{"compound": "Fe2GaO4", "space_group": "C2/c", "method": "r²SCAN+U", "splitting between the top valence band and the next same-spin band [eV]": 0.04}
{"compound": "KMg2MoF8", "space_group": "C2/m", "method": "r²SCAN+U", "splitting between the top valence band and the next same-spin band [eV]": 0.04, "energy separation between the spin-up and spin-down valence-band maxima [eV]": 2.62}
{"compound": "BaAg(SO4)2", "space_group": "P-1", "method": "DFT (r2SCAN)", "splitting between the top valence band and the next same-spin band [eV]": 0.01}
{"compound": "LiTl2USe4", "space_group": "P2/m", "method": "r²SCAN+rVV10", "splitting between the top valence band and the next same-spin band [eV]": 0.33}
{"compound": "Ba2FeTaO6", "space_group": "Fm-3m", "method": "r²SCAN+U", "splitting between the top valence band and the next same-spin band [eV]": 0.00}
{"compound": "NiAl2Se4", "space_group": "R-3m", "method": "r²SCAN+rVV10", "splitting between the top valence band and the next same-spin band [eV]": 0.00}
{"compound": "AgHfSi2O7", "space_group": "C2", "method": "DFT (r2SCAN)", "splitting between the top valence band and the next same-spin band [eV]": 0.18}
{"compound": "La3Re2O10", "space_group": "C2/m", "method": "DFT (r2SCAN)", "splitting between the top valence band and the next same-spin band [eV]": 0.93}